- La3RuTl [Pm-3m]: r²SCAN E_form -0.38 eV atom⁻¹